[r²SCAN] Ir3Ti2Y in P4/mmm: mean Bader charge (Y) = 1.59 e, mean Bader charge (Ti) = 1.60 e, mean Bader charge (Ir) = -1.60 e
[r²SCAN] CoV6Ge in Pm-3: mean Bader charge (V) = 0.48 e, mean Bader charge (Co) = -1.46 e, mean Bader charge (Ge) = -1.43 e
[r²SCAN] PtY2SrO6 in P21/c: mean Bader charge (Sr) = 1.58 e, mean Bader charge (Y) = 2.22 e, mean Bader charge (Pt) = 1.57 e, mean Bader charge (O) = -1.27 e
[r2SCAN+rVV10] Ce2CaK3S6 in C2/m: mean Bader charge (K) = 0.81 e, mean Bader charge (Ca) = 1.53 e, mean Bader charge (Ce) = 1.96 e, mean Bader charge (S) = -1.31 e
[r²SCAN] ZnTa4Si in P4/mcc: mean Bader charge (Ta) = 0.62 e, mean Bader charge (Zn) = -1.08 e, mean Bader charge (Si) = -1.39 e
[r²SCAN] Au3Ge2Sb2 in C2/m: mean Bader charge (Au) = -0.58 e, mean Bader charge (Ge) = 0.43 e, mean Bader charge (Sb) = 0.44 e
[r²SCAN] WTa2Sc3C6 in C2/m: mean Bader charge (Sc) = 1.72 e, mean Bader charge (Ta) = 2.10 e, mean Bader charge (W) = 1.86 e, mean Bader charge (C) = -1.87 e
[r2SCAN+rVV10] C18H17IO3 in P21: mean Bader charge (C) = 0.12 e, mean Bader charge (H) = 0.08 e, mean Bader charge (O) = -1.20 e, mean Bader charge (I) = 0.06 e
[r²SCAN] CrPt2Zn in I4/mmm: mean Bader charge (Cr) = 1.08 e, mean Bader charge (Pt) = -0.81 e, mean Bader charge (Zn) = 0.55 e
[r2SCAN+U] MoHf2Ba3O9 in C2/m: mean Bader charge (Ba) = 1.58 e, mean Bader charge (Hf) = 2.67 e, mean Bader charge (Mo) = 2.36 e, mean Bader charge (O) = -1.38 e
[r2SCAN+U] double perovskite IrFeSr2O6 in C2/m: mean Bader charge (Sr) = 1.64 e, mean Bader charge (Fe) = 1.91 e, mean Bader charge (Ir) = 2.04 e, mean Bader charge (O) = -1.20 e
[r²SCAN] Al4HgO7 in C2/c: mean Bader charge (Hg) = 1.14 e, mean Bader charge (Al) = 2.57 e, mean Bader charge (O) = -1.63 e
[r²SCAN] V2GaS4 in Imm2: mean Bader charge (Ga) = 0.68 e, mean Bader charge (V) = 1.47 e, mean Bader charge (S) = -0.90 e
[r²SCAN] Au3Sr2P in Fmmm: mean Bader charge (Sr) = 1.48 e, mean Bader charge (Au) = -0.74 e, mean Bader charge (P) = -0.74 e
[r2SCAN+U] CrMgTlF6 in Ima2: mean Bader charge (Tl) = 0.91 e, mean Bader charge (Mg) = 1.80 e, mean Bader charge (Cr) = 2.08 e, mean Bader charge (F) = -0.80 e
[r²SCAN] Sc5Cu4Au in P4/mmm: mean Bader charge (Sc) = 1.52 e, mean Bader charge (Cu) = -1.48 e, mean Bader charge (Au) = -1.68 e
[r²SCAN] Pd4CaSb2 in P42/mnm: mean Bader charge (Ca) = 1.43 e, mean Bader charge (Pd) = -0.37 e, mean Bader charge (Sb) = 0.03 e
[r²SCAN] Ti6BSe2 in P-62m: mean Bader charge (Ti) = 0.94 e, mean Bader charge (B) = -2.15 e, mean Bader charge (Se) = -1.74 e
[r2SCAN+rVV10] K2AgRuBr6 in R-3m: mean Bader charge (K) = 0.89 e, mean Bader charge (Ag) = 0.56 e, mean Bader charge (Ru) = 0.91 e, mean Bader charge (Br) = -0.54 e
[r2SCAN+rVV10] CaLiCs2I5 in Cmc21: mean Bader charge (Cs) = 0.82 e, mean Bader charge (Li) = 0.89 e, mean Bader charge (Ca) = 1.53 e, mean Bader charge (I) = -0.81 e
[r²SCAN] Cu12Pd3Ni in P4/mmm: mean Bader charge (Ni) = -0.07 e, mean Bader charge (Pd) = -0.40 e, mean Bader charge (Cu) = 0.11 e
[r2SCAN+U+rVV10] Rb2MnBrCl5 in I4mm: mean Bader charge (Rb) = 0.87 e, mean Bader charge (Mn) = 1.62 e, mean Bader charge (Br) = -0.47 e, mean Bader charge (Cl) = -0.58 e
[r²SCAN] Rh2NiLa4 in Fdd2: mean Bader charge (La) = 1.17 e, mean Bader charge (Ni) = -1.24 e, mean Bader charge (Rh) = -1.72 e
[r²SCAN] Nd3Sb5O12 in I-43m: mean Bader charge (Nd) = 2.26 e, mean Bader charge (Sb) = 1.89 e, mean Bader charge (O) = -1.35 e